DD-r2SCANH with spin-orbit coupling gives barium copper sulfide (BaCu2S2) (space group Pnma, orthorhombic) an excess of the least direct gap over the band gap by DD-r2SCANH of 0.00 eV.

r2SCAN gives lutetium indium oxide (Lu2In4O9) (space group P-3c1, trigonal) a density of 8.09 g/cm³, an energy above competing phases of 38 meV/atom and a cohesive energy of 5.40 eV/atom.

r2SCAN+rVV10 gives BiTeCl (space group Pnma, orthorhombic) (remark: without LO-TO splitting) a top optical phonon of 180 cm-1.

r2SCAN+rVV10 predicts that zinc gold bromide (ZnAu2Br4) (space group Ima2, orthorhombic) has a volume of 28.7 Å³/atom.

r2SCAN+rVV10 predicts that cesium gallium telluride (CsGaTe2) (space group I4/mcm, tetragonal) has a lowest optical vibration at Γ of 44 cm⁻¹ and a highest vibration at Γ, with the longitudinal shift of 225 cm⁻¹.

r2SCAN+rVV10 predicts that Y2SeI2 (space group P-3m1) has a density of 5.42 g/cm³, an energy above competing phases of -43 meV/atom, a cohesive energy of 4.61 eV/atom and a states at Fermi level of 0.32 per eV per atom.

r2SCAN+rVV10 predicts that Ac2SrTe2Se (space group Immm, orthorhombic) has a density of 6.94 g/cm³, an energy above competing phases of 49 meV/atom, a cohesive energy of 4.83 eV/atom and a states at Fermi level of 0.43 per eV per atom.

r2SCAN predicts that ScNbSn (space group P63/mmc) has an energy of formation of -0.41 eV/atom.